Calculated properties

Q: What does DFT-HSE06 give for a (1 0 1)-oriented surface of ScV2Ga4 [I4/mmm] (4.0 Å thick film)?
A: The workfunction is 4.56 eV.

Q: What does BEEF-vdW give for a (1 1 0)-oriented surface of CaSc4Ni5 [P4/mmm] (9.0 Å thick film)?
A: The workfunction is 3.44 eV.

Q: What does DFT-HSE06 give for the (11-20) surface of BaPd2Au [R-3m] (6.9 Å film)?
A: The workfunction is 3.30 eV.

Task: estimate the DFT-HSE06 result for a (1 1 0)-oriented surface of RhCo2Ni2Al5 [P4/mmm] (4.0 Å thick film).
Answer: workfunction 4.69 eV

Q: What does DFT-HSE06 give for a (10-10)-oriented surface of HfTaGaC [P-3m1] (13.7 Å thick film)?
A: The workfunction is 3.97 eV.

Task: estimate the DFT-HSE06 result for a (0 1 0)-oriented surface of Mn5FeCo6 [Cmmm] (6.0 Å thick film).
Answer: workfunction 3.99 eV

Task: estimate the DFT-PBEsol result for a (1 1 0)-oriented surface of Hf5NbRh4 [P4/mmm] (4.7 Å thick film).
Answer: workfunction 3.99 eV

Task: estimate the vdW-DF-C09 result for the (001) surface of Mo3Zn2N [P4132] (5.0 Å film).
Answer: workfunction 3.95 eV